gas-phase dissociative ionization e⁻ + HfMeCl2 → HfCl2 + CH3⁺ + 2 e⁻ | r²SCAN-D4//ωB97X-D3(BJ) (remark: not checked against measurements) | minimum energy thermochemically required for the reaction at 0 K: 13.34 eV
gas-phase ion-pair formation e⁻ + AlCl3(py) → AlCl3⁻ + pyridine⁺ + e⁻, py: pyridine | PBE0-D3(BJ)//ωB97X-D3(BJ) (remark: not checked against measurements) | minimum energy thermochemically required for the reaction at 0 K: 9.26 eV
the gas-phase dissociative electron attachment e⁻ + TeOF → TeF⁻ + O | CCSD(T)//ωB97X-D3(BJ) (remark: not checked against measurements) | minimum energy thermochemically required for the reaction at 0 K: 1.80 eV
gas-phase dissociative ionization e⁻ + IrCp(CO)(NCMe) → Ir(CO)(NCMe) + Cp⁺ + 2 e⁻, NCMe: acetonitrile | ωB97M-V//ωB97X-D3(BJ) (remark: not checked against measurements) | minimum energy thermochemically required for the reaction at 0 K: 11.37 eV